Simulation summary

WS2 (2H polytype, P63/mmc) containing 3.7×10²⁰ V atoms per cm³ on 2% of its W lattice sites, layered bulk crystal, periodic neutral dopants, pristine r2SCAN+rVV10 cell, no SOC | TASK on r2SCAN+rVV10 geometries (remark: the same calculation in HSE06 missed its lab check) | calculated change in the band gap on doping (between the host-like band edges): -0.040 eV
Si3Ge:P (host space group P-4m2, [P] = 2.5×10²⁰ cm⁻³, 0.694% of Si sites), ordered alloy, periodic array of neutral dopants, site beside 4 Si, at the undoped r2SCAN lattice, site symmetry -42m, no spin-orbit coupling | LAK on r2SCAN geometries (remark: the same calculation in HSE06 missed its lab check; another form is close in energy, and other methods may prefer it) | calculated change in the band gap on doping (between the host-like band edges): -0.002 eV
GaAs:Sn (F-43m, [Sn] = 1.4×10²¹ cm⁻³, 6.25% of the Ga sublattice), non-SOC calculation, ordered array of neutral impurities, host at its undoped r2SCAN lattice constants | TASK on r2SCAN geometries (remark: the same calculation in HSE06 missed its lab check) | calculated change in the band gap on doping (between the host-like band edges): -0.093 eV
SiGe (space group F-43m) doped with 8.7×10²⁰ cm⁻³ Sb occupying 3.7% of the Ge sublattice, ordered-alloy model without spin-orbit coupling, periodic arrangement of neutral dopant atoms, undoped bulk r2SCAN cell dimensions | LAK on r2SCAN geometries (remark: the same calculation in HSE06 missed its lab check) | calculated change in the band gap on doping (between the host-like band edges): -0.015 eV
Sc-doped β-Ga2O3 (C2/m, 1.67% of Ga sites substituted, 6.3×10²⁰ cm⁻³), neutral dopant in a periodic supercell, site coordinated by 6 O, undoped r2SCAN lattice parameters, without SOC | LAK on r2SCAN geometries (remark: the same calculation in HSE06 missed its lab check) | calculated change in the band gap on doping (between the host-like band edges): 0.065 eV
heavily zirconium-doped SnO2 (P42/mnm) with 3.12% tin-site substitution (8.6×10²⁰ cm⁻³), non-SOC calculation, ordered array of neutral impurities, host at its undoped r2SCAN lattice constants | HSE06 on r2SCAN geometries (remark: this method missed its lab check) | calculated change in the band gap on doping (between the host-like band edges): 0.136 eV
SiGe (space group F-43m) doped with 7.3×10²⁰ cm⁻³ Bi occupying 3.12% of the Si sublattice, ordered-alloy model without spin-orbit coupling, periodic arrangement of neutral dopant atoms, undoped bulk r2SCAN cell dimensions | r2SCAN (remark: the same calculation in HSE06 missed its lab check) | calculated change in the band gap on doping (between the host-like band edges): -0.051 eV
InP (space group F-43m) doped with 3.1×10²⁰ cm⁻³ C occupying 1.56% of the P sublattice, neutral dopants in a periodic supercell, lattice constants fixed at the undoped r2SCAN+rVV10 values, without SOC | LAK on r2SCAN geometries (remark: the same calculation in HSE06 missed its lab check) | calculated change in the band gap on doping (between the host-like band edges): -0.069 eV